Simulation summary

CoPt3CuNi3 in C2 was studied in EAM (force field), where its transverse acoustic velocity v_T in polycrystalline form equals 1.926 km s⁻¹ and its Debye temperature from elastic wave velocities equals 281.3 K.

Within rigid-ion Morse (force field), Ba2SrMg3O6 in C2 is found to have a transverse acoustic velocity v_T in polycrystalline form of 2.394 km s⁻¹ and a Debye temperature from elastic wave velocities of 312.8 K.

CrWMn2Rh12 in I4/mmm was studied in PET-OMat-S (machine-learned potential), where its transverse acoustic velocity v_T in polycrystalline form equals 3.357 km s⁻¹ and its Debye temperature from elastic wave velocities equals 461.9 K.

Within SevenNet-0 (machine-learned potential), Ga4Ge2SeS in I-4 is found to have a transverse acoustic velocity v_T in polycrystalline form of 1.512 km s⁻¹ and a Debye temperature from elastic wave velocities of 176.9 K.

Within HSE, V2IrRh5 in Amm2 is found to have a transverse acoustic velocity v_T in polycrystalline form of 3.518 km s⁻¹ and a Debye temperature from elastic wave velocities of 493.6 K.

Nb4VTl in Amm2 was studied in PET-OMat-S (machine-learned potential), where its transverse acoustic velocity v_T in polycrystalline form equals 2.187 km s⁻¹ and its Debye temperature from elastic wave velocities equals 278.6 K.

Within PET-MAD-S 1.6 (machine-learned potential), Rb3Li3ZnCd2S6 in F222 is found to have a transverse acoustic velocity v_T in polycrystalline form of 2.075 km s⁻¹ and a Debye temperature from elastic wave velocities of 239.8 K.

Y3Sc5C2N2S4 in Cm was studied in PET-OMat-S (machine-learned potential), where its transverse acoustic velocity v_T in polycrystalline form equals 4.376 km s⁻¹ and its Debye temperature from elastic wave velocities equals 569.4 K.